Simulation summary

intermetallic PtPd2 [P-3m1] by OFR2 -> density of states within about 0.2 eV of the Fermi energy 1.938 states/eV per atom, average band velocity magnitude at E_F 3.034 10⁵ m/s
intermetallic Au5Cu [P-62m] by DFT-PBEsol -> density of states within about 0.2 eV of the Fermi energy 0.302 states/eV per atom, directionally averaged bare plasma frequency 8.224 eV, intraband plasma energy for polarisation parallel to the basal plane 8.206 eV, ω_p ∥ c 8.260 eV, directionally averaged resistivity–mean free path product 8.551 10⁻¹⁶ Ω m², ρλ figure of merit for basal-plane transport 8.463 10⁻¹⁶ Ω m²
Bi2Te3-type In2Te3 [R-3m], ε = +2.4% along [0001], all other strain components zero by r2SCAN+D3(BJ) -> density of states within about 0.2 eV of the Fermi energy 0.265 states/eV per atom, E(ε) − E(0) 1.607 meV per atom, σ (uniaxial, tension positive) 0.661 GPa
Ti4Si3Pd [P4/mmm] by DFT-PBEsol -> density of states within about 0.2 eV of the Fermi energy 0.739 states/eV per atom, polycrystalline shear modulus in the Voigt-Reuss-Hill approximation 70.48 GPa, E_Hill 184.5 GPa, Hill-averaged Poisson ratio 0.309, longitudinal sound velocity v_l (polycrystalline) 6.764 km/s, aggregate shear-wave velocity V_S 3.557 km/s
intermetallic LaCeIr2Ga6 [Amm2], (001) in-plane biaxial strain of -1% by HISS -> density of states within about 0.2 eV of the Fermi energy 0.540 states/eV per atom, E(ε) − E(0) 1.355 meV per atom, ⟨σ_∥⟩ (tension positive) -1.143 GPa
intermetallic Fe8Ga [I4/mmm] by DFT-PBEsol -> density of states within about 0.2 eV of the Fermi energy 0.986 states/eV per atom, spin polarization near the Fermi level 19.00 %, polycrystalline shear modulus in the Voigt-Reuss-Hill approximation 97.67 GPa, E_Hill 249.9 GPa, elastic constant C11 252.9 GPa, elastic constant C12 153.0 GPa
MgLaIrGe2 (magnesium lanthanum iridium germanide) [I-4m2] by r2SCAN-L -> density of states within about 0.2 eV of the Fermi energy 0.450 states/eV per atom
intermetallic YTiAl [P4/nmm] by DFT-PBEsol -> density of states within about 0.2 eV of the Fermi energy 1.336 states/eV per atom, polycrystalline shear modulus in the Voigt-Reuss-Hill approximation 26.59 GPa, E_Hill 71.21 GPa, elastic constant C11 93.32 GPa, elastic constant C12 74.12 GPa, elastic constant C13 56.64 GPa